Simulation summary

formula  space group  case  theory  molecular H₂ adsorption energy (DFT, r2SCAN) [eV]
Y₄BiSe₄  I4/m, no. 87  (001) face  DFT-r2SCAN  -0.19